Simulation summary

r2SCAN shifted to the HSE06 gap run on MgZn2O3 (space group Imm2, #44) finished: refractive index along the a axis at 589 nm = 1.89, refractive index nb at 589 nm = 1.88, refractive index at 589 nm for light polarized along c = 1.87
r2SCAN+rVV10 shifted to the HSE06 gap run on LaSbS3 (space group P21/c) finished: refractive index at 589 nm for light polarized nearly perpendicular to the ab plane = 2.86, n(589 nm) at 4° from the a axis = 2.91, refractive index nb at 589 nm = 2.95